{"formula": "wurtzite GaN", "sg": "P63mc", "case": "B on Ga's site next to interstitial N, charge +2, Cs symmetry", "xc": "r2SCAN", "mean distance from N to 2 N neighbours (for the defect's N) [Å]": 1.401, "mean distance from B to 3 N neighbours (for the defect's B) [Å]": 1.460, "net spin moment [μB]": 1}